CoZn (Pnma), (102) slab / DFT-PBEsol / surface energy: 1.76 J m⁻²
Nb$_{3}$CrMn$_{2}$AlSi$_{2}$ (Amm2), (102) slab / DFT-r2SCAN / surface energy: 2.08 J m⁻²
KNdP$_{4}$O$_{12}$ (P2$_{1}$), (011) slab / DFT-r2SCAN (remark: may be polar) / surface energy: 0.98 J m⁻²
NiPd2Zn (Fm-3m), (112) surface / DFT-r2SCAN / surface energy: 1.53 J m⁻²
Cu2IrMoRe2S8 (I-42m), (110) surface / DFT-r2SCAN (remark: may be polar) / surface energy: 1.13 J m⁻²
MnRu3 (Pm-3m), (221) surface / DFT-r2SCAN / surface energy: 2.51 J m⁻²
Cu$_{3}$O$_{4}$ (P2$_{1}$/c), (10-1) slab / DFT-r2SCAN / surface energy: 0.95 J m⁻²
CoPdSi (P-62m), (20-21) slab / DFT-r2SCAN / surface energy: 1.71 J m⁻²
Er$_{3}$Ni$_{4}$Ge$_{4}$ (Immm), (001) slab, no spin / DFT-r2SCAN / surface energy: 1.44 J m⁻²
MnAl3 (I4/mmm), (110) surface / DFT-r2SCAN / surface energy: 1.18 J m⁻²
Mg2AsBr (I-42d), (101) surface / DFT-r2SCAN / surface energy: 0.41 J m⁻²
DyMo$_{2}$Fe$_{10}$ (Immm), (013) slab / DFT-r2SCAN / surface energy: 2.45 J m⁻²
Heusler ScPd$_{2}$Pb, (111) slab / DFT-r2SCAN / surface energy: 1.20 J m⁻²
K$_{2}$Na$_{3}$SiP$_{3}$ (P2$_{1}$/c), (011) slab / DFT-r2SCAN (remark: may be polar) / surface energy: 0.46 J m⁻²
TiV$_{2}$O$_{4}$ (Fd-3m), (210) slab / r2SCAN+U / surface energy: 1.72 J m⁻²
Mn$_{2}$NiCu (I4/mmm), (100) slab / DFT-r2SCAN / surface energy: 1.90 J m⁻²
Mn$_{3}$Co$_{4}$Ge (P4/mmm), (111) slab / DFT-r2SCAN / surface energy: 2.19 J m⁻²
BaCl$_{2}$ (P6$_{3}$/mmc), (11-24) slab / r2SCAN+rVV10 / surface energy: 0.33 J m⁻²
Zn$_{2}$GaAlSb$_{2}$Se$_{2}$ (P2$_{1}$), (100) slab / r2SCAN+rVV10 / surface energy: 0.39 J m⁻²
MgAlH$_{5}$ (P2$_{1}$/c), (10-4) slab / DFT-r2SCAN / surface energy: 0.44 J m⁻²
As$_{4}$Se$_{3}$S$_{3}$ (P31m), (10-10) slab / r2SCAN+rVV10 / surface energy: 0.25 J m⁻²
Fe$_{6}$CSb$_{2}$ (P-3m1), (10-10) slab / DFT-r2SCAN / surface energy: 0.61 J m⁻²
NiAs-type CrSe, (11-24) slab / r2SCAN+rVV10 / surface energy: 0.76 J m⁻²
ZrMnGe (Pnma), (112) slab / DFT-r2SCAN / surface energy: 1.75 J m⁻²
KNaVMoO6 (P4/nmm), (001) surface / DFT-r2SCAN / surface energy: 0.58 J m⁻²
V$_{2}$O$_{5}$ (C2/m), (101) slab / r2SCAN+rVV10 / surface energy: 0.25 J m⁻²
Cs$_{7}$Sn$_{7}$SbSe$_{12}$ (R3), (01-12) slab / r2SCAN+rVV10 / surface energy: 0.19 J m⁻²
cinnabar-type HgSe (P3$_{2}$21), (10-10) slab / r2SCAN+rVV10 / surface energy: 0.32 J m⁻²
ZrNb2Fe4Co (R3m), (12-32) surface / DFT-r2SCAN / surface energy: 2.51 J m⁻²
Zr3Cd2B4 (P-3m1), (0001) surface / DFT-r2SCAN / surface energy: 0.93 J m⁻²
δ-TiH$_{2}$, (110) slab / DFT-r2SCAN / surface energy: 1.58 J m⁻²
FeMoF$_{6}$ (P-3m1), (11-20) slab / r2SCAN+U / surface energy: 0.74 J m⁻²